DFT results

According to r²SCAN+U, CuCrTeO6 (space group P42nm) has a formation energy of -1.3 eV/atom.
According to r²SCAN+rVV10, La2SiCl2 (space group P-3m1) has a formation energy of -1.9 eV/atom.
According to r²SCAN+rVV10, Tl2RaBr8 (space group C2/m) has an electrons per atom (filled shells, Tl 6s) of 1.2, a band centre from the valence band top (filled shells, Tl 6s) of -5.79 eV, an electrons per atom (filled shells, Tl 6p) of 1.4, an electrons per atom (filled shells, Br 4p) of 5.4 and a band centre from the valence band top (filled shells, Br 4p) of -1.21 eV.
According to r2SCAN, BaNi (space group Cmcm) has a nearest neighbours (Ni–Ni) of 2.26 Å and a nearest neighbours (Ba–Ni) of 3.04 Å.